VMnP (space group No. 129), +1% isotropic strain within the (110) plane / PBE / density of states within about 0.2 eV of the Fermi energy 0.784 states/eV per atom / spin polarization around the Fermi energy -28.07 % / largest local magnetic moment (spin contribution) 1.542 μ_B / elastic strain energy 3.430 meV atom⁻¹ / half-trace of the in-plane stress tensor (compression negative) 4.435 GPa
ZnGeSn2N4 (space group I-4), -2.4% biaxial strain in the (001) plane, other dimensions held / PBEsol / density of states within about 0.2 eV of the Fermi energy 0.217 states/eV per atom / elastic strain energy 15.79 meV atom⁻¹ / half-trace of the in-plane stress tensor (compression negative) -7.562 GPa
Ni4CuIn5 (space group No. 83) / PBEsol / density of states within about 0.2 eV of the Fermi energy 0.366 states/eV per atom
CuGaSe2 (space group No. 123) / LDA / density of states within about 0.2 eV of the Fermi energy 0.393 states/eV per atom / ⟨vF⟩ 7.663 10⁵ m/s
TaMoTe4 (space group No. 187) / r2SCAN+rVV10 / density of states within about 0.2 eV of the Fermi energy 0.484 states/eV per atom
CoPtNiAl (space group No. 47) / PBE / density of states within about 0.2 eV of the Fermi energy 1.008 states/eV per atom / ⟨vF⟩ 2.379 10⁵ m/s / spin polarization around the Fermi energy -59.34 % / largest local magnetic moment (spin contribution) 1.239 μ_B
B2 RuAl (space group Pm-3m), -1.2% uniaxial strain along [001] / PBE / density of states within about 0.2 eV of the Fermi energy 0.798 states/eV per atom / ⟨vF⟩ 5.510 10⁵ m/s / elastic strain energy 1.462 meV atom⁻¹ / uniaxial stress (tension positive) -2.807 GPa
TiNbC2 (space group No. 123) / SCAN / density of states within about 0.2 eV of the Fermi energy 0.304 states/eV per atom / ⟨vF⟩ 6.626 10⁵ m/s
CuBiH4 (space group No. 65), pressure: 4 GPa / LDA / density of states within about 0.2 eV of the Fermi energy 0.225 states/eV per atom
ordered Al0.5Ga0.5 (space group No. 123), pressure: 4 GPa / rVV10 (remark: doubtful) / density of states within about 0.2 eV of the Fermi energy 0.377 states/eV per atom
Ta5CAs4 (space group No. 166), pressure: 3 GPa / r²SCAN / density of states within about 0.2 eV of the Fermi energy 0.618 states/eV per atom
InGaNSb (space group No. 8) / rVV10 (remark: doubtful) / density of states within about 0.2 eV of the Fermi energy 0.255 states/eV per atom
BaGa2H2 (space group P-3m1), +3% uniaxial strain along [0001] / PBEsol / density of states within about 0.2 eV of the Fermi energy 0.069 states/eV per atom / elastic strain energy 1.903 meV atom⁻¹ / uniaxial stress (tension positive) 1.440 GPa
PtCoGeSi (space group No. 31) / LDA / density of states within about 0.2 eV of the Fermi energy 0.275 states/eV per atom
PdPtSi2 (space group Pmc21), on the lattice of PdNiSi2 / r²SCAN / density of states within about 0.2 eV of the Fermi energy 0.215 states/eV per atom
HfN (space group No. 186) / WC / density of states within about 0.2 eV of the Fermi energy 0.673 states/eV per atom / ⟨vF⟩ 4.265 10⁵ m/s